Task: estimate the r²SCAN result for Ba2IrPtZn6 in Fm-3m, No. 225.
Answer: field gradient Vzz (Ba) 0.00 ×10²¹ V/m², field gradient Vzz (Ir) 0.00 ×10²¹ V/m², field gradient Vzz (Pt) 0.00 ×10²¹ V/m², field gradient Vzz (Zn) -14.9 ×10²¹ V/m², field gradient's asymmetry (Zn) 0.00 and quadrupole coupling size (Zn) 43.9 MHz

Task: estimate the r²SCAN result for Sr2Au12Zn5 in R-3m, No. 166.
Answer: interband ε2 (0.5 eV) 113, interband ε2 (0.75 eV) 75, interband ε2 (1 eV) 43, interband ε2 (1.25 eV) 32, interband ε2 (1.5 eV) 20 and interband ε2 (2 eV) 9.1